Computed values

Compound; Symmetry; System; experiment; Method; Result
Ta5Mn4Ni; P4/mmm; -; -; PET-OMat-S (machine-learned potential); formation energy per atom -0.24 eV per atom
monoclinic TiZrVTe6; Cm, No. 8; constrained to the HfZrVTe6 lattice; -; r²SCAN+rVV10; "mean NN distance 2.792 Å; mean distance d_avg of the 6 nearest atoms from the Ti site 2.783 Å"
tetragonal NaAlTe2; I-42d, No. 122; -; -; DFT-LDA; theoretical minimum direct energy gap 2.223 eV
triclinic Pt3Ni2; P-1, No. 2; FM; -; DFT (r2SCAN); "DOS within ~0.2 eV of E_F 0.866 states/eV per atom; spin polarization ratio near the Fermi energy -56.79 %; maximum local spin moment 1.028 μB"
monoclinic Mg4ZnCdSe6; C2, No. 5; -; -; MACE-MPA-0 (machine-learned potential); wavenumber of the lowest-lying optical phonon at the Brillouin zone centre (negative if imaginary) 38.15 cm⁻¹
monoclinic Ag2ZnSiS2Te2; C2, No. 5; -; -; PET-MAD-S 1.6 (machine-learned potential); "aggregate shear-wave velocity V_S 1.784 km/s; Debye temperature Θ_D from the average sound velocity 203.8 K"
trigonal InGa7Se7S; P3m1, No. 156; at 3 gigapascals; -; DFT-LDA; theoretical bandgap energy 0.75 eV
cubic Cu3AsSe4; P-43m, No. 215; -2% uniaxial deformation along [001]; unstrained Cu3AsSe4 (I-42m): density 5.61 g/cm³; DFT (r2SCAN); "volumetric mass density 5.649 g/cm^3; mean NN distance 2.391 Å; shortest As–neighbor distance in the first coordination shell 2.479 Å; longest As–neighbour distance in the first coordination sphere 2.479 Å; ⟨ε_⊥⟩ 0.797 %"
VB3; R-3m; -0.8% uniaxial strain along [1-100]; -; DFT (PBEsol); "DOS within ~0.2 eV of E_F 0.162 states/eV per atom; E(ε) − E(0) 0.858 meV per atom; σ (uniaxial, tension positive) -4.451 GPa"
rhombohedral ReB3; R-3m, No. 166; (0001)-plane biaxial strain: +3%, cell clamped out of plane; -; DFT-LDA; theoretical bandgap energy 0.00 eV
wurtzite-stannite Cu2ZnSnS4; -; at 12 gigapascals; -; hybrid DFT (HSE06); theoretical bandgap energy 1.73 eV
α-MoB; -; at 2 gigapascals; -; r²SCAN+SOC; DOS within ~0.2 eV of E_F 0.310 states/eV per atom